Calculated properties

1. monoclinic Hg5Zn3Se4Te4 (Cm), ordered, space group P1, 50% unlike pairs: PET-MAD-S 1.6 (machine-learned potential) energy relative to the Cm order with 58% unlike pairs 4.367 meV/atom
2. monoclinic ZnHgSe2 (Pm): Stillinger-Weber (force field) energy relative to the Cm order with 58% unlike pairs 1.964 meV/atom